PtNiIrAl3 in P4mm / v2-sregTM / density of states within about 0.4 eV of the Fermi level: 0.332 states/eV per atom
AuSe in C2/m / vdW-DF3-opt2 / density of states within about 0.4 eV of the Fermi level: 0.169 states/eV per atom